Simulation summary

CsKF2 in P4/mmm, (110) surface, 5.8 Å film by DFT (PBE) => ionization energy 5.19 eV
CdCl$_2$ in R-3m, 2D slab, 3 layers by PBEsol+D3 => ionization energy 8.07 eV